Calculated properties

TiNiPd2 (Cmcm)
functional: r2SCAN
volume: 13.7 Å³ per atom

TaHfC₂ (Fd3̄m)
functional: r2SCAN
bulk modulus: 294 GPa

Ca2Cu(PO4)2 (C2/m)
functional: r2SCAN+U+rVV10
volume: 12.6 Å³ per atom

ZrW2O8 (P-1)
functional: r2SCAN+rVV10
modulus of rigidity: 55 GPa
modulus of elasticity: 133 GPa

AuKF₆ (R3̄)
functional: r2SCAN+rVV10
bulk modulus: 27 GPa

Sn₇Ga₃₁MoSb₁₆AsTe₈ (Cm)
functional: r2SCAN+rVV10
volume: 28.8 Å³ per atom

SrPb2SbAs (R3m)
functional: rev-vdW-DF2
volume: 32.6 Å³ per atom

In₄Zn₉Mg₃Li₄S₂₀ (P1), (010) slab
functional: r2SCAN+rVV10
remark: may be polar
surface energy per unit area: 0.81 J m⁻²